With rev-vdW-DF2//r2SCAN+rVV10, we obtain for the etch step (*Si)Ge(OH)3 + HF(g) + H2O(g) → *SiH + GeF(OH)3(g) + H2O(g) (HF breaking the last Ge-Si back bond, with H2O as the proton's relay) on Si(111), with one H on each top Si atom (1.15 nm² cell) (remark: not checked against measurements) a total binding energy of the two co-adsorbed molecules before reaction (negative if bound) of -1.12 eV, a ΔE_r from isolated reactants to desorbed products of 0.06 eV, a ΔE_rxn (separated reactants → adsorbed products, before desorption) of -0.65 eV and an energy to desorb both gaseous products of 0.71 eV. With RPBE//r2SCAN+rVV10, we obtain for the reaction O-SiMe2(NMe2)* + H2O + H2O → O-SiMe2(OH)* + HNMe2 + H2O (co-reactant's ligand exchange; following O-H* + SiMe2(NMe2)2 → O-SiMe2(NMe2)* + HNMe2; the grafted Si is bonded to one O of the surface) on hydroxylated (101) surface of α-cristobalite SiO₂, 4.9 OH nm⁻², all single silanols (surface supercell of 1.63 nm²) (remark: not checked against measurements) an adsorption energy of both molecules together, before reaction, negative if bound of -0.24 eV, a reaction energy after desorption of the gaseous product, relative to the separated reactants of -0.65 eV, a best-site reaction energy including product desorption, from separated reactants to separated products (best of the sites found) of -0.76 eV, a ΔE_rxn from the separated reactants to the adsorbed products, prior to desorption of -0.92 eV and a ΔE_des for release of both gas-phase products of 0.27 eV.